Formula, Symmetry, Case, Functional, Remark, Result
monoclinic hafnia, P21/c, "La replacing Hf next to C replacing O, charge +2, spin 1/2, on the O site with 3 Hf at a mean 2.08 Å, about C1 symmetry, nucleus: Hf with 7 O at 2.04 to 2.26 Å and 1 C at 2.47 Å, 2.47 Å from the atom with the most spin", hybrid DFT (HSE06), -, net spin on the atom (in its Voronoi cell) 0.033 electrons; net d spin on the atom (in its PAW sphere) 0.027 electrons
4H-silicon carbide, -, "F in an interstitial position next to Be replacing Si, 4H polytype, charge 0, spin 1/2, on the hexagonal site of Si, about Cs symmetry, nucleus: Si with 4 C at 1.88 to 1.89 Å, 4.54 Å from the atom with the most spin", hybrid DFT (HSE06), -, net spin on the atom (in its Voronoi cell) 0.009 electrons; net s spin on the atom (in its PAW sphere) 0.001 electrons; net p spin on the atom (in its PAW sphere) 0.004 electrons; net d spin on the atom (in its PAW sphere) 0.001 electrons
Si2N2O, Cmc21, "F on O's site next to P on Si's site, charge -1, spin 1/2, about C1 symmetry, nucleus: Si with 1 O at 1.63 Å and 3 N at 1.71 to 1.75 Å, 3.09 Å from the atom with the most spin", hybrid DFT (HSE06), this charge is never the stable one, net spin on the atom (in its Voronoi cell) 0.020 electrons; net s spin on the atom (in its PAW sphere) 0.009 electrons; net p spin on the atom (in its PAW sphere) 0.010 electrons; net d spin on the atom (in its PAW sphere) 0.001 electrons
wurtzite gallium nitride, -, "Cd replacing Ga next to As replacing N, charge 0, spin 1/2, about Cs symmetry, nucleus: Cd with 3 N at 2.12 to 2.13 Å and 1 As at 2.47 Å, part of the defect, 2.47 Å from the atom with the most spin", r2SCAN on HSE06 geometries, -, net spin on the atom (in its Voronoi cell) 0.095 electrons
monoclinic zirconium dioxide, -, "Si replacing Zr next to Si replacing Zr, charge -1, spin 1/2, about C1 symmetry, nucleus: Si with 6 O at 1.78 to 1.87 Å, part of the defect, 3.31 Å from the atom with the most spin", DD-PBE0 on HSE06 geometries, this charge is never the stable one, net spin on the atom (in its Voronoi cell) 0.015 electrons
zinc-blende GaP, F-43m, "Nb on Ga's site, charge +1, spin 1/2, about D2d symmetry, nucleus: Ga with 4 P at 2.35 to 2.38 Å, 3.91 Å from the atom with the most spin, mean of 8 alike", r2SCAN on HSE06 geometries, -, net spin on the atom (in its Voronoi cell) 0.016 electrons
diamond cubic silicon, Fd-3m, "substitutional In next to substitutional Au, charge +1, spin 1/2, about Cs symmetry, nucleus: Si with 4 Si at 2.35 to 2.36 Å, 3.76 Å from the atom with the most spin", DD-PBE0 on HSE06 geometries, -, net spin on the atom (in its Voronoi cell) 0.020 electrons
zircon-type hafnium silicate, -, "Co replacing Hf, charge +1, spin 3, about C1 symmetry, nucleus: Si with 4 O at 1.59 to 1.67 Å, 3.34 Å from the atom with the most spin", r2SCAN on HSE06 geometries, "a lower, rearranged state exists; the ground state is unsure", net spin on the atom (in its Voronoi cell) -0.012 electrons
hexagonal boron nitride, -, "missing B atom next to Si replacing B, at the measured lattice, charge -3, spin 1/2, about C1 symmetry, nucleus: Si with 3 N at 1.69 to 1.80 Å, part of the defect and with the most spin", PBEsol on HSE06 geometries, -, net spin on the atom (in its Voronoi cell) 0.504 electrons
rutile tin dioxide, -, "In replacing Sn next to In replacing Sn, charge +1, spin 3/2, about C1 symmetry, nucleus: Sn with 6 O at 2.01 to 2.17 Å, 3.79 Å from the atom with the most spin", PBEsol on HSE06 geometries, "a lower, rearranged state exists; a state with opposed spins is lower; the ground state is unsure; not a gapped ground state in this method", net spin on the atom (in its Voronoi cell) -0.006 electrons
hexagonal La2O3, P-3m1, "Ge on La's site next to interstitial H, charge +1, spin 1/2, about Cs symmetry, nucleus: La with 7 O at 2.33 to 2.75 Å and 1 H at 2.88 Å, 4.03 Å from the atom with the most spin, mean of 2 alike", DD-PBE0 on HSE06 geometries, this charge is never the stable one, net spin on the atom (in its Voronoi cell) 0.005 electrons
diamond-cubic Ge, Fd-3m, "Ga on Ge's site next to N on Ge's site, at the measured lattice, charge -1, spin 1/2, about C3v symmetry, nucleus: Ge with 4 Ge at 2.45 to 2.48 Å, 4.21 Å from the atom with the most spin, mean of 6 alike", DD-PBE0 on HSE06 geometries, the cell is far too small for this state; sensitive to the k-mesh, net spin on the atom (in its Voronoi cell) 0.015 electrons
HZO (HfZrO4), Pc, "Y replacing Zr next to C replacing O, polar orthorhombic phase, Hf and Zr in alternate (001) planes, charge +2, spin 1/2, on the O site with 2 Hf and 2 Zr at a mean 2.19 Å, about C1 symmetry, nucleus: C with 2 O at 1.38 to 1.39 Å, 1 Hf at 2.26 Å and 2 Zr at 2.34 to 2.75 Å, part of the defect and with the most spin", r2SCAN on HSE06 geometries, -, net spin on the atom (in its Voronoi cell) 0.560 electrons
anatase titanium dioxide, -, "F replacing O next to Al replacing Ti, charge +1, spin 1/2, about C1 symmetry, nucleus: F with 1 Al at 1.90 Å and 2 Ti at 2.12 to 2.29 Å, part of the defect, 2.6 Å from the atom with the most spin", PBEsol on HSE06 geometries, "a lower, rearranged state exists", net spin on the atom (in its Voronoi cell) 0.013 electrons
zinc-blende SiGe, F-43m, "Nb on Si's site, an ordered alloy, charge 0, spin 1/2, about D2d symmetry, nucleus: Si with 4 Ge at 2.39 to 2.40 Å, 7.85 Å from the atom with the most spin, mean of 8 alike", hybrid DFT (HSE06), -, net spin on the atom (in its Voronoi cell) 0.000 electrons
β-silicon nitride, P63/m, "Pb replacing Si, charge -1, spin 1/2, about Cs symmetry, nucleus: Si with 4 N at 1.70 to 1.73 Å, 5.89 Å from the atom with the most spin, mean of 2 alike", r2SCAN on HSE06 geometries, this charge is never the stable one, net spin on the atom (in its Voronoi cell) 0.003 electrons